{"compound": "tetragonal Nb4N5", "space_group": "No. 87", "method": "r²SCAN", "product of bulk resistivity and electron mean free path [10⁻¹⁶ Ω m²]": 15.2, "ρλ figure of merit along the optimum axis [10⁻¹⁶ Ω m²]": 7.1, "worst-axis ρλ product [10⁻¹⁶ Ω m²]": 35.5, "transport spin polarisation P_t (negative for minority spin) [%]": 0.00}
{"compound": "FeRuIrGe", "space_group": "F-43m", "method": "r²SCAN", "product of bulk resistivity and electron mean free path [10⁻¹⁶ Ω m²]": 16.9, "ρλ figure of merit along the optimum axis [10⁻¹⁶ Ω m²]": 16.9, "worst-axis ρλ product [10⁻¹⁶ Ω m²]": 16.9, "transport spin polarisation P_t (negative for minority spin) [%]": 70}